Relaxed structures from a DFT study of Ca on Ga's site next to Ti on Ga's site in Ga2O3 (C2/m); on the Ga site with 6 O at a mean 2.00 Å and the Ga site with 6 O at a mean 2.00 Å

They can include metastable forms, forms that only their symmetry keeps from distorting, and reference structures, such as a clean host or a free molecule. Many lattices were held, and may come from another functional. Learned potentials proposed many of the starting structures, and made any amorphous part.

A supercell with the defect (1 Ca, 66 Ga, 102 O and 1 Ti atoms, charge +1, net moment 1 μB), relaxed in HSE06:
170
Lattice="-3.3507 -4.5598 -11.2842 -1.3888 -12.1593 5.641 -10.8679 6.0797 -5.6454" pbc="T T T"
Ga -13.517 1.513 -15.264
O -13.042 -4.566 -13.493
O -13.056 -1.519 -13.491
O -13.039 1.531 -13.496
Ga -10.162 -0.008 -12.954
Ga -10.177 -3.052 -12.947
O -9.18 -4.571 -12.662
O -9.191 -1.535 -12.64
Ga -13.398 -6.084 -12.34
Ga -13.39 -3.042 -12.34
Ga -13.375 0.009 -12.338
O -11.504 -6.095 -11.653
O -11.518 -3.038 -11.652
O -11.499 0.002 -11.652
O -5.383 -4.567 -11.645
O -7.431 -6.087 -10.951
O -13.574 -7.606 -10.938
O -13.577 -4.56 -10.939
O -7.44 -3.061 -10.916
O -13.568 -1.516 -10.929
Ga -11.723 -10.668 -10.264
Ga -11.707 -4.539 -10.266
Ga -11.706 -7.6 -10.244
Ga -5.549 -6.085 -10.226
Ga -5.533 -3.05 -10.238
Ga -11.693 -1.509 -10.238
Ga -11.688 1.525 -10.229
O -9.801 -4.527 -9.958
Ga -8.848 -9.17 -9.874
O -3.644 -6.087 -9.899
O -9.786 -1.514 -9.898
O -9.779 1.51 -9.921
O -9.761 -7.599 -9.823
Ga -8.802 -6.034 -9.734
Ga -8.797 -3.024 -9.655
Ga -8.801 -0.001 -9.592
O -12.036 -12.172 -9.078
O -12.066 -9.15 -9.133
O -12.067 -6.049 -9.13
O -5.878 -4.56 -9.083
O -12.037 -3.032 -9.082
O -5.893 -1.543 -9.064
O -12.031 0.005 -9.075
O -12.003 3.053 -9.073
O -5.941 -7.603 -9.036
O -8.277 -9.443 -8.076
O -8.301 -5.776 -7.977
O -8.352 -12.222 -7.817
O -8.381 -3.005 -7.844
O -8.33 0.014 -7.83
Ga -5.441 -13.682 -7.298
Ga -5.415 -10.651 -7.293
Ga -11.676 -9.145 -7.346
Ga -5.362 -7.594 -7.274
Ga -11.699 -6.063 -7.346
Ga -5.404 -4.548 -7.317
Ga -11.607 -3.015 -7.308
Ga -5.438 -1.516 -7.293
Ga -11.576 0.01 -7.302
Ga -11.558 3.044 -7.299
O -10.561 -10.614 -7.064
O -10.802 -7.597 -7.114
O -4.439 -12.171 -7.025
O -4.418 -9.139 -7.026
O -4.411 -6.055 -7.023
O -10.606 -4.562 -7.032
O -4.437 -3.027 -7.009
O -10.594 -1.514 -7.011
O -10.581 1.521 -7.005
O -10.574 4.562 -7.018
Ga -8.665 -13.74 -6.679
Ca -8.698 -7.614 -6.746
Ti -8.687 -4.524 -6.734
Ga -2.538 -3.037 -6.677
Ga -8.669 1.539 -6.679
Ga -8.686 -10.792 -6.56
Ga -8.692 -1.462 -6.648
O -6.771 -13.696 -5.99
O -6.767 -10.668 -6.018
O -12.93 -9.144 -5.985
O -12.94 -6.045 -5.98
O -6.772 -4.519 -6.044
O -6.787 -1.518 -6.007
O -6.777 1.519 -5.999
O -6.621 -7.6 -5.92
O -2.699 -4.563 -5.282
O -8.849 -2.993 -5.285
O -2.695 -1.516 -5.276
O -8.839 0.012 -5.266
O -8.833 3.035 -5.28
O -8.833 -12.228 -5.234
O -8.805 -9.306 -5.234
O -8.818 -5.878 -5.248
Ga -6.913 -12.188 -4.562
Ga -6.917 -9.135 -4.584
Ga -13.048 -7.594 -4.596
Ga -6.913 -6.092 -4.586
Ga -6.928 -3.021 -4.599
Ga -6.94 0.007 -4.588
Ga -6.946 3.033 -4.594
O -5.017 -15.204 -4.263
O -5.008 -12.176 -4.265
O -11.107 -7.592 -4.315
O -11.179 -4.533 -4.278
O -5.022 -3.035 -4.272
O -11.183 -1.498 -4.261
O -5.033 -0.005 -4.268
O -11.167 1.528 -4.254
O -5.011 -9.14 -4.245
O -5.015 -6.075 -4.249
Ga -4.022 -13.692 -3.969
Ga -4.024 -10.655 -3.967
Ga -10.163 -9.14 -3.981
Ga -4.039 -7.608 -3.987
Ga -10.176 -6.041 -3.978
Ga -4.033 -4.556 -3.993
Ga -10.192 -3.018 -3.979
Ga -4.034 -1.517 -3.992
Ga -10.178 0.009 -3.969
Ga -10.159 3.041 -3.978
O -7.247 -4.544 -3.461
O -7.24 -10.666 -3.426
O -7.317 -7.602 -3.435
O -7.278 -1.52 -3.44
O -7.287 1.516 -3.433
O -3.554 -13.676 -2.196
O -3.573 -10.647 -2.191
O -9.721 -9.12 -2.207
O -3.577 -7.61 -2.207
O -9.709 -6.067 -2.212
O -3.555 -4.56 -2.228
O -9.703 -3.039 -2.218
O -3.566 -1.528 -2.223
O -3.575 1.493 -2.208
Ga -6.834 -7.592 -1.664
Ga -6.83 -4.554 -1.689
Ga -6.823 -1.527 -1.672
Ga -6.821 -10.637 -1.649
O -5.838 -12.162 -1.36
O -5.844 -9.11 -1.367
O -5.835 -6.07 -1.383
O -11.966 -4.558 -1.38
O -5.832 -3.044 -1.338
Ga -10.058 -7.596 -1.066
Ga -3.911 -6.089 -1.085
Ga -10.057 -4.553 -1.056
Ga -3.899 -3.043 -1.092
Ga -3.911 -0.019 -1.065
Ga -3.942 -12.16 -1.027
Ga -3.939 -9.121 -1.04
O -2.052 -9.107 -0.354
O -8.18 -7.607 -0.375
O -2.041 -6.074 -0.352
O -8.152 -4.551 -0.375
O -2.029 -3.038 -0.346
O -10.236 -6.091 0.342
O -4.072 -4.554 0.298
O -4.109 -10.624 0.373
O -4.104 -7.583 0.376
Ga -2.224 -10.628 1.064
Ga -2.226 -7.589 1.052
Ga -2.195 -4.546 1.054
O -6.463 -6.13 1.321
O -6.43 -9.125 1.383
Ga -5.444 -10.642 1.665
Ga -5.432 -7.617 1.688
O -2.529 -12.163 2.211
O -2.565 -9.104 2.216
O -2.586 -6.047 2.226
Ga -2.082 -12.158 3.985
